Computed values

vdW-DF2 predicts that neutral V_Bi in monoclinic Ca2AgBiSe4 (calcium silver bismuth selenide) (P2/m, #10) (32-atom cell) (remark: doubtful: the moment doesn't fit the electron count, so bands are partly filled on this k-mesh) has a calculated largest E_g near the Fermi energy of 1.080 eV and a calculated ε(lowest unoccupied) − ε(highest occupied) of 0.000 eV. DFT-PBEsol gives the (100) facet of monoclinic Ni5O8 (nickel oxide) (C2/m, #12) (4.5 Å film) (remark: not the ground state) a maximum local spin moment of 1.199 μ_B. r²SCAN+D3(BJ)+SOC predicts that Mg_Sc in cubic Sc4Rh7Ge6 (scandium rhodium germanide) (Im-3m, #229) (1 in 8) has a substitution energy E_sub of 1.57 eV. DFT-r2SCAN gives Si_N (site 3 of 7) in rhombohedral Sc3In2Ga2N7 (scandium indium gallium nitride) (R3m, #160) (4.76% Si) a M_tot per cell of 0.919 μ_B and a maximum local spin moment of 0.206 μ_B. DFT-PBEsol predicts that In_Ga in rhombohedral intermetallic Sc4RhPd2Ga (R-3m, #166) (1 in 4) has a N(E) within ~0.4 eV of E_F of 0.641 states/eV per atom. AM05 gives neutral v_Ta in tetragonal intermetallic TaV2Fe3 (P4/mmm, #123) (24-atom cell) (remark: doubtful) a N(E) within ~0.4 eV of E_F of 1.291 states/eV per atom. PET-MAD-S 1.6 (machine-learned potential) gives tetragonal intermetallic Ir4CuAl5 (P4/mmm, #123) a VRH shear modulus G of 90.42 GPa, a Hill-averaged Young's modulus of 232.1 GPa, a C11 of 296.7 GPa, a C12 of 109.0 GPa, a C13 of 151.1 GPa and a C33 of 204.9 GPa. r²SCAN+rVV10 gives neutral Mo_Se (site 1 of 4) in trigonal MoTaS2Se2 (P3m1, #156) (36-atom cell) a N(E) within ~0.4 eV of E_F of 0.451 states/eV per atom. DFT-r2SCAN predicts that the (110) surface of Au7Ag2In2 (C2/m) (6.2 Å film) has a ⟨d_NN⟩ of 2.712 angstrom, an extent of the slab's atomic coordinates along the surface normal of 4.423 angstrom and a minimum atomic pair distance r_min of 2.625 angstrom. BEEF-vdW predicts that the (100) surface of FeIr2Rh (I-4m2) (3.8 Å film) has a N(E) within ~0.2 eV of E_F of 1.161 states/eV per atom, a spin polarisation in the vicinity of the Fermi level of -5.30 % and a maximum local spin moment of 3.078 μ_B. DFT-PBEsol predicts that the (10-10) facet of hexagonal intermetallic CoIn6Bi2 (P-62m, #189) (13.8 Å film) has a N(E) within ~0.2 eV of E_F of 0.581 states/eV per atom. DFT-HSE06 predicts that the (010) facet of orthorhombic ordered Ga0.4Al0.6As0.6Sb0.4 (Imm2, #44) (8.3 Å film) has a calculated smallest direct gap of 1.522 eV. DFT-HSE06 predicts that the (11-20) surface of Mg4Ir2GeSi (P-6m2) (6.3 Å film) (remark: doubtful: it includes the strain energy of another functional's geometry) has a γ_surf of 1.40 J m⁻². DFT-HSE06 predicts that rutile SnO2 (P42/mnm) has a lattice parameter a of 4.755 angstrom, a lattice parameter c of 3.188 angstrom, a mass per unit volume of 6.942 g/cm3, a ⟨d_NN⟩ of 2.059 angstrom and a minimum atomic pair distance r_min of 2.059 angstrom. Experiment gives it a = 4.737, c = 3.185 Å (tetragonal) and a density of 7 g/cm³ (tetragonal). r²SCAN+SOC predicts that monoclinic PtTe5 (platinum telluride) (P2/m, #10) (remark: doubtful: it includes the strain energy of another functional's geometry) has a heat of formation of -0.16 eV per atom. HSE06+D3(BJ) predicts that monoclinic ZrSn3Te8 (zirconium tin telluride) (P2/m, #10) (remark: doubtful: it includes the strain energy of another functional's geometry) has a heat of formation of -0.30 eV per atom. r²SCAN+D3(BJ) predicts that a two-dimensional crystal of rhombohedral SnHgSe2 (tin mercury selenide) (R3m, #160) (1 layer) (remark: doubtful) has an electron affinity (EA) of 4.34 eV. DFT-r2SCAN gives Se_As (site 3 of 6) in trigonal ordered Ga0.5Al1.5BAs3 (P3m1, #156) (1 in 24) (remark: doubtful) a substitution energy E_sub of 0.24 eV. BLYP gives monoclinic intermetallic NiAg2Ir4 (Cm, #8) a N(E) within ~0.4 eV of E_F of 1.194 states/eV per atom. DFT-r2SCAN predicts that monoclinic Cu2GeSe3 (Cc, #9) has an average distance d_avg from Se to the 4 nearest atoms of 2.411 angstrom. r²SCAN+D3(BJ)-ATM predicts that monoclinic SrCa5S6 (strontium calcium sulfide) (C2/m, #12) has a cell volume per atom of 23.5 Å³/atom. DFT-r2SCAN predicts that a (100)-oriented film of intermetallic CuZn2Al (about 9 Å thick (on the ordered crystal's own axes), with Au for the outermost Al) has an E_vac − E_F of 4.78 eV. SCAN predicts that a neutral Nb vacancy in TiNb2Ge6 (C222) (36-atom cell) has a N(E) within ~0.4 eV of E_F of 0.353 states/eV per atom. DFT-PBEsol predicts that Na substituting for K in KBS2 (R-3c) (1 in 6) has a calculated largest E_g near the Fermi energy of 2.557 eV and a calculated ε(lowest unoccupied) − ε(highest occupied) of 2.557 eV.